{"formula": "NaRhSe2", "sg": "R-3m", "xc": "SCAN", "CBM effective mass [m_0]": 0.31}
{"formula": "Cs2MoOCl5", "sg": "I4mm", "xc": "r²SCAN+D3(BJ)", "CBM effective mass [m_0]": 2.40}
{"formula": "Cs2KMoBr4Cl2", "sg": "I4/mmm", "xc": "hybrid DFT (HSE06)", "CBM effective mass [m_0]": 0.75}
{"formula": "RhBr3", "sg": "C2/m", "xc": "HISS", "CBM effective mass [m_0]": 1.15}
{"formula": "HfZr3S8", "sg": "R-3m", "xc": "rev-vdW-DF2", "CBM effective mass [m_0]": 0.46}
{"formula": "MgTl2SiTe2Se2", "sg": "C2", "xc": "AM05", "CBM effective mass [m_0]": 0.29}
{"formula": "H3CdSI3", "sg": "P1", "case": "two-dimensional crystal, number of layers: 1", "xc": "GAM", "CBM effective mass [m_0]": 0.42}
{"formula": "Li4Sc3InTe8", "sg": "C2/m", "xc": "DFT (r2SCAN)", "remark": "doubtful: the gap is so narrow that the bands may be inverted", "CBM effective mass [m_0]": 0.19}
{"formula": "PtSe2Br2", "sg": "C2/m", "xc": "rVV10", "remark": "doubtful", "CBM effective mass [m_0]": 0.59}
{"formula": "RbAg3Se2", "sg": "P-3m1", "xc": "SG4", "CBM effective mass [m_0]": 0.35}
{"formula": "Cd5S3Te2", "sg": "Imm2", "xc": "TPSS", "CBM effective mass [m_0]": 0.09}
{"formula": "BiAs2SbSe2Te4", "sg": "Pm", "xc": "MGGAC", "CBM effective mass [m_0]": 0.36}
{"formula": "Mg3CdHgSeTe4", "sg": "Cm", "xc": "DFT-PBEsol", "CBM effective mass [m_0]": 0.12}
{"formula": "Li2UBr6", "sg": "P-31c", "xc": "r²SCAN+D3(BJ)", "remark": "not the ground state; doubtful: the cells may be in different spin or electronic states, so their differences needn't come from the stated change", "CBM effective mass [m_0]": 7.39}
{"formula": "Mg2C", "sg": "Fm-3m", "xc": "DFT (r2SCAN)", "CBM effective mass [m_0]": 0.27}
{"formula": "HgGa2Se2", "sg": "C2/m", "xc": "DFT-PBEsol", "CBM effective mass [m_0]": 0.12}